Simulation summary

Sn3GeTe4 (P2/c) (-3% uniaxial strain along [001]) was studied in r2SCAN, where its optical reflectance for 589 nm light equals 72.77 %, its refractive index at 589 nm equals 3.280, its optical constant k at λ = 589 nm equals 5.464, its refractive index at 193 nm equals 1.359 and its optical constant k at λ = 193 nm equals 1.784. CuPtCo3 (#160) was studied in PBEsol, where its magnetic moment per atom equals 1.1 μB per atom. α-V2Mg2O7 (-3% [010] uniaxial strain) was studied in r2SCAN (remark: without LO-TO splitting), where its highest Γ-point phonon frequency equals 1011 cm^-1. In3NP2 (#156) (+0.8% isotropic strain within the (0001) plane) was studied in PBEsol, where its V/N equals 22 Å³ per atom.